With optPBE-vdW, we obtain for RbSnInBr$_4$Cl$_2$ [C2] (remark: doubtful: the cell and its end members may not have kept one structure) an energy relative to the composition-weighted average of RbSnInCl$_6$ and RbSnInBr$_6$ in their P312 forms of -0.035 meV per atom.